formula	space group	method	volume [Å³/atom]
Li2Ga2SiTe2S4	I-42d	DFT (r2SCAN)	24.2
ScHfC<sub>2</sub>	R-3m	DFT (r2SCAN)	12.6
CsIn3Ga2O8	R-3m	DFT (r2SCAN)	13.0
CsLiGa2Te2S2	C2/m	r2SCAN+rVV10	29.2